According to r2SCAN+rVV10, the etch step *ReCl3 + *Cl → ReCl4(g) (the Re is an adatom, and takes Cl from the terrace) on Re(0001) bearing 5.7 terrace Cl per nm² (1.05 nm² supercell) has a rhenium-chlorine distance in the transition-state geometry, for the bond that forms of 2.67 Å, a Re–Cl separation at the saddle point (shortest of 3 bonds broken in the reaction) of 2.49 Å, a length of the longest of 3 scissile Re-Cl bonds in the transition-state geometry of 2.86 Å and a lower bound on the imaginary-mode wavenumber of the transition state of 99 1/cm.